| compound | space group | method | result |
|---|---|---|---|
| Bi2MgCrO6 | P-1, No. 2 | HSE06 | computed energy band gap 1.1 eV |
| Na2Pb3UTe6 | C2/m, No. 12 | r²SCAN+rVV10 | valence-band hole effective mass at an angle of 20° to a 0.39 m₀; effective hole mass along a direction tilted 20° from the normal to the a–b plane 0.67 m₀; hole effective mass along b 0.77 m₀ |
| Rb2Au2Se3 | C2/c, No. 15 | r²SCAN+rVV10 | mean net atomic charge of Rb from Bader analysis 0.82 e; mean net atomic charge of Au from Bader analysis -0.14 e; mean net atomic charge of Se from Bader analysis -0.45 e |
| Nb4GeC2 | Cmcm | r2SCAN | Ge-site Vzz -3.07 ×10²¹ V/m²; asymmetry parameter η of the Ge EFG tensor 1; absolute value of eQV_zz/h at the germanium nucleus 14.5 MHz; frequency of the uppermost Ge NQR line 2.21 MHz; C-site Vzz -0.78 ×10²¹ V/m²; asymmetry parameter η of the C EFG tensor 0.01 |
| Lu2BiO2 | I4/mmm | r2SCAN | CIE L* 70; a* (CIELAB colour) 23; b* value 43; chroma in the CIE L*a*b* colour space 48 |
| Cs3LiFeO4 | Cc | r²SCAN+U | DOS effective mass md* of the conduction band 8.5 m₀; conduction band effective density of states Nc at 300 K 6.2e+20 per cm³; energy offset of the next same-spin conduction band 1.06 eV; effective mass of a hole (m*h) 8.3 m₀; valence-band density-of-states effective mass 9.2 m₀; effective density of states at the valence band edge at 300 K 7e+20 per cm³ |
| Ba4PdTeI2 | P2/m, No. 10 | HSE06 | magnitude of the largest Ba magnetic moment within atomic spheres 0.10 μB |
| Sc2Mn4Fe3C3 | C2/c, No. 15 | r2SCAN | magnetic moment per atom 0.0 μ_B/atom |